DFT results

At the DFT-HSE06 level, neutral antisite palladium on the selenium sublattice (Pd_Se) (site 3 of 3) in PdTa₂Se₆ (space group C2/m) (27-atom simulation cell) (remark: doubtful: the average over energy may be far from the value at the Fermi level itself, and can even change the other way) shows a DOS near E_F (about ±0.4 eV) of 0.105 states/eV per atom.
At the DFT-PBEsol level, Al₄In₂N₃P₃ (space group Cm) shows a DOS near E_F (about ±0.4 eV) of 0.130 states/eV per atom, a Voigt–Reuss–Hill shear modulus of 39.34 GPa, an aggregate Young's modulus Y (VRH) of 104.6 GPa, a Poisson's ratio ν_H in the Hill approximation of 0.329 and a Vickers hardness (empirical model) of 5.940 GPa.
According to DFT-PBEsol, a neutral sulfur vacancy defect (Vac_S) (next to 1 Cu, 2 Mg and 1 Sn) in SnCuMgS₄ (space group Imma) (vs. pure elements, 28 atoms/cell) has a formation energy of 0.29 eV.
At the DFT-PBEsol level, the Ga₃As₂Sb (110) surface (space group Cmc2₁) (slab thickness = 8.1 Å) shows a surface energy σ of 0.53 J/m2.
At the DFT-r2SCAN level, a sulfur atom occupying a fluorine lattice site (S_F) in GaCdInF₆ (space group P312) (site fraction 1/18) (remark: doubtful: the result may have an error that comes from the set-up or the analysis) shows a largest local spin magnetic moment μ_spin of 0.241 μ_B.
According to DFT-r2SCAN, a neutral Nb vacancy (site 1 of 2) in Nb3CN2 (space group R32) (48-atom cell) has a DOS near E_F (about ±0.4 eV) of 0.357 states/eV per atom.
At the DFT (LDA) level, a neutral Pb interstitial in PbHgZn2Te4 (space group Pmm2) (32-atom cell, from the pure elements) (remark: doubtful: it includes the strain energy of another functional's geometry) shows a formation energy of 1.15 eV.
At the DFT-r2SCAN level, CoMgGe (space group P4/nmm) shows a DOS near E_F (about ±0.4 eV) of 0.524 states/eV per atom.
According to vdW-DF-C09, SnHf₅Sb₂ (space group I4/mcm) (remark: doubtful: it includes the strain energy of another functional's geometry) has a formation enthalpy of -0.47 eV/atom.
According to DFT-PBEsol, Y₂S₂Se (space group Immm) has a K_0 of 54 GPa.
At the DFT-HSE06 level, Al₃Cu₃Pt₄ (space group P3m1) shows a DOS near E_F (about ±0.2 eV) of 0.289 states/eV per atom.
At the DFT-HSE06 level, a (110) film of Ag3Cu (about 8 Å thick ({100} on the underlying cubic axes), with Au for the outermost Ag) shows a WF of 4.61 eV.